Computed values

α-TiNI [Pmmn] / vdW-DF3-opt2 / ΔH_f -1.28 eV per atom
α-LiNH2 [I-4] / r²SCAN+rVV10 / ΔH_f -0.59 eV per atom [experimental value: formation enthalpy = -179.5 kJ/mol (single crystal, 298 K)]
Ba2CaPd2 [P4/mbm] / DFT-r2SCAN / ΔH_f -0.49 eV per atom
Sr8(CN2)Te7 [R-3m] / r²SCAN+rVV10 / ΔH_f -1.78 eV per atom
KBa2VO5 [Cc] / DFT-r2SCAN / ΔH_f -2.82 eV per atom
Ti2Mo5S13 [R3] / DFT-r2SCAN / ΔH_f -1.09 eV per atom
Gd3Ni [Cmcm] / DFT-r2SCAN / ΔH_f -0.17 eV per atom
TmCuPb [F-43m] / DFT-r2SCAN / ΔH_f -0.51 eV per atom
L21 ScAu2Al / r²SCAN+rVV10 / ΔH_f -0.73 eV per atom
Rh3In3Sn4 [Im-3m] / DFT-r2SCAN / ΔH_f -0.45 eV per atom
CoP2 [Pnnm] / DFT-r2SCAN / ΔH_f -0.48 eV per atom
TbRu2P2 [I4/mmm] / DFT-r2SCAN / ΔH_f -1.14 eV per atom
naldrettite (Pd2Sb) / DFT-r2SCAN / ΔH_f -0.45 eV per atom
Ca3(CN2)S2 [P63/mmc] / DFT-r2SCAN / ΔH_f -1.72 eV per atom
spinel CdGa2O4 [Fd-3m] / DFT-r2SCAN / ΔH_f -1.86 eV per atom [experimental value: formation enthalpy = -324.1 kcal/mol (298 K)]
K4FeCrO8 [P21/m] / DFT-r2SCAN / ΔH_f -1.86 eV per atom
Hg [Fm-3m] / r²SCAN+rVV10 / ΔH_f 0.01 eV per atom
YBC3 [Pmm2], no spin / r²SCAN+rVV10 / ΔH_f -0.12 eV per atom
ThPd2 [I4/mmm] / DFT-r2SCAN / ΔH_f -0.91 eV per atom
TiCuGe2 [P4/nmm] / DFT-r2SCAN / ΔH_f -0.34 eV per atom
Ni5CuGe2 [P4/mmm] / DFT-r2SCAN / ΔH_f -0.19 eV per atom
NaLiWO4 [P4122] / DFT-r2SCAN / ΔH_f -2.36 eV per atom
NiAs-type CuSn / DFT-r2SCAN / ΔH_f 0.01 eV per atom
CrB-type VB [Cmcm] / DFT-r2SCAN / ΔH_f -0.92 eV per atom [experimental value: formation enthalpy = -138.49 kJ/mol (298 K)]